Computed values

Compound, Space group, System, Theory, Remark, Average distance between the defect Si atom and 3 neighboring O atoms [Å]
bixbyite O3Y2, -, "substitutional silicon impurity at the yttrium site (Si_Y), q = -1, point group C1", PBEsol at r2SCAN's lattice, -, 1.717
alpha-Al2O3, -, "silicon-vacancy pair (Si_Al–V_Al), q = -2, point group C3", HSE06 at r2SCAN's lattice, -, 1.770
monoclinic HfO2, P21/c, "Si on Hf's site next to Ta on Hf's site, charge +1, C1 symmetry", RPBE at r2SCAN's lattice, -, 1.681
monoclinic O2Zr, -, "silicon-titanium pair (Si_Zr–Ti_Zr), q = 0, point group C1", HSE06 at r2SCAN's lattice, the structure may be metastable in r2SCAN, 1.646